Computed values

Formula, Space group, Theory, Result
ZrCo₂SiC, "Cmcm, no. 63", r2SCAN, average QTAIM charge of Zr 1.86 e; average QTAIM charge of Co -0.25 e; average QTAIM charge of Si 0.11 e; average QTAIM charge of C -1.47 e
α-ReO₂, -, r2SCAN, average QTAIM charge of Re 2.21 e; average QTAIM charge of O -1.11 e
AgSc₂InTe₄, "Cmcm, no. 63", r2SCAN+rVV10, average QTAIM charge of Ag -0.01 e; average QTAIM charge of Sc 1.68 e; average QTAIM charge of In 0.58 e; average QTAIM charge of Te -0.98 e
SrCaInAl, "F4̄3m, no. 216", r2SCAN, average QTAIM charge of Sr 1.24 e; average QTAIM charge of Ca 1.31 e; average QTAIM charge of In -1.31 e; average QTAIM charge of Al -1.24 e